{"formula": "Ca2Pt7GaP3", "sg": "I-4m2", "xc": "DFT-r2SCAN", "net magnetic moment μ [μB/atom]": 0.00}
{"formula": "Na2Sc3Te6", "sg": "C2/m", "xc": "DFT-r2SCAN", "net magnetic moment μ [μB/atom]": 0.00}